Computed values

V2RhNi [P4/mmm]; optB88-vdW (remark: doubtful: it includes the strain energy of another functional's geometry); enthalpy of formation -0.24 eV per atom
RbAlAsH [P63mc]; revTPSS; enthalpy of formation -0.48 eV per atom
Ga6N2P3As [No. 156]; DFT-HSE06; density of states within about 0.4 eV of the Fermi energy 0.032 states/eV per atom
In2SbAs [P-6m2], at 3 GPa; DFT-r2SCAN; unit-cell parameter a 4.032 Å; cell length c 21.11 Å; density 7.144 g/cc; average distance from each atom to its closest neighbor 2.880 Å; min. As–1NN distance 2.799 Å; longest As–X distance (X = first-shell neighbor) 2.885 Å
cubic perovskite silver tantalate, fixed KTaO3 cell; mBJ+SOC (remark: doubtful); electron effective mass 0.60 m_0
BiAs3Te6 [No. 11]; DFT-PBEsol; enthalpy of formation -0.02 eV per atom
BAl2N2As [No. 156]; DFT-r2SCAN; mean atomic volume 11.7 Å3/atom
TaZnGa2 [No. 123], fixed TaZnAl2 cell; optB88-vdW (remark: doubtful); mean Fermi velocity ⟨vF⟩ 6.059 10⁵ m/s
MgCdSc3Ag [No. 139], under biaxial strain of +2% in the (110) plane; r2SCAN+SOC; density of states within about 0.4 eV of the Fermi energy 0.886 states/eV per atom
La4Ag3Li [No. 25]; DFT-PBEsol (remark: doubtful: it relaxed to a cell whose proportions differ from the given one's by over 8%); density of states within about 0.2 eV of the Fermi energy 1.085 states/eV per atom
RhIn3 [No. 63]; DFT-PBEsol; density of states within about 0.2 eV of the Fermi energy 0.348 states/eV per atom; total energy with respect to the P42/mnm structure 24.21 meV/atom
Cr2B3 [No. 63]; optB86b-vdW; density of states within about 0.2 eV of the Fermi energy 0.673 states/eV per atom
Na3VSSe3 [No. 160], fixed Ag3VSSe3 cell; DFT-HSE06; average distance from each atom to its closest neighbor 2.325 Å; average of the 4 shortest interatomic distances from the Na site 2.572 Å
In4AsSb3 [I-42m]; DFT-r2SCAN; density 5.578 g/cc; average distance from each atom to its closest neighbor 2.733 Å; unit-cell parameter a 6.448 Å; cell length c 12.88 Å; average of the 4 shortest interatomic distances from the In site 2.793 Å
Zr2Al3 [No. 63]; DFT-r2SCAN; mean atomic volume 18.7 Å3/atom
Hg4MgSe2Te3 [R3m]; MACE-MPA-0 (machine-learned potential); C44 11.86 GPa; isotropic Poisson ratio (VRH) 0.327; longitudinal sound velocity vl (polycrystalline) 2.872 km/s; S-wave velocity of the polycrystalline material 1.455 km/s; ΘD (elastic) 150.1 K